Calculated properties

| crystal | space group | system | method | remark | result |
|---|---|---|---|---|---|
| NbVC | P3m1 | neutral Nb vacancy (site 1 of 3), 36-atom cell, from the pure elements | r²SCAN-L | doubtful: it includes the strain energy of another functional's geometry | E_f 4.20 eV |
| NbMoAlC | P63mc | neutral Al-on-Nb antisite, 32-atom cell | r2SCAN | - | electronic density of states near the Fermi level (within about 0.4 eV) 0.410 states/eV per atom |